HSE06 on r2SCAN geometries predicts that an In atom (bonded to 5 O; 3.78 Å from the defect) at an O vacancy (charge +2; the missing O was bonded to 2 In and 2 Zn; nearest metals In at 2.4 Å, Zn at 2.4 Å, In at 2.4 Å, Zn at 2.5 Å and Zn at 3.2 Å) in amorphous InGaZnO4 generated with a cooling rate of 270 K/ps (remark: such values missed their lab check, which had only other elements; a learned potential made the glass) has a ¹¹⁵In nuclear quadrupole coupling constant (C_Q) of 352 MHz.